According to r²SCAN, GaIn2YN4 [Cm, monoclinic] has a heat of formation of -0.56 eV/atom. According to optB88-vdW, a neutral N vacancy defect (VN) (next to 1 Hf, 3 Ti and 2 Zr) in Ti3Zr2HfN6 [P1, triclinic] (36-atom cell, from the pure elements) (remark: doubtful: it includes the strain energy of another functional's geometry) has an E_f of 3.53 eV. At the PBEsol level, the (010) surface of Ba2LaTaO6 [C2/m] (12.1 Å film) shows an electron affinity (EA) of 2.45 eV. According to r²SCAN, a neutral Ga vacancy defect (VGa) in ordered In0.5Ga0.5Te [R-3m, rhombohedral] (28-atom cell) has a density of states N(E) averaged over approximately EF ± 0.4 eV of 0.333 states/eV per atom. At the PBEsol level, a Cd3SSe2(010) slab [Imm2, orthorhombic] (12.7 Å film) shows a specific surface energy of 0.33 J/m^2. According to MACE-MPA-0+D3(BJ) (machine-learned potential), SnZrS4 [Imma, orthorhombic] has a lowest Γ-point phonon frequency excluding acoustic modes (imaginary reported as negative) of 44.77 cm⁻¹. According to PBEsol, a neutral Al vacancy (next to 8 Al, 1 Nb and 3 Ta) in TaNbAl6 [C2/m] (24-atom cell, from the pure elements) has an E_f of 2.82 eV. At the PBEsol level, a 3R-InCuO2(10-10) slab (5.7 Å film) shows a work function of 5.59 eV. According to PBE+D3(BJ), SnGeSi6O16 [C2, monoclinic] (remark: doubtful) has a directionally averaged hole effective mass (harmonic mean) of 3.391 m0. According to PBEsol, neutral H in an interstitial position (H_i) in ω-Ti (36-atom cell) has a displacement d_max of the most displaced host atom of 0.072 Å. According to vdW-DF-C09, Ge4SnSiN8 [R3m, rhombohedral] has an average electron effective mass of 0.26 m0. At the PBEsol level, InAl3As2P2 [C2] shows a highest Γ-point phonon frequency of the simulation cell of 428.8 cm⁻¹ and a mixing energy relative to InAl3P4 and InAl3As4 in the I-42m structure of 2.728 meV/atom. At the r²SCAN level, the (10-10) surface of RuNi [R-3m] (6.0 Å film) shows a work function of 4.79 eV. At the PET-MAD-S 1.6+D3(BJ) (machine-learned potential) level, Li5Cl3Br2 [R-3m] shows a heat of formation of -2.05 eV/atom. At the HSE06@PBE level, a 2D form of BiSbSTe2 shows a valence band maximum below the vacuum level of 5.52 eV. According to LDA, an Ir-on-Ru substitution (IrRu) in Ru2CrLi [Fm-3m, cubic] (1 in 16) has a density of states N(E) averaged over approximately EF ± 0.4 eV of 0.780 states/eV per atom.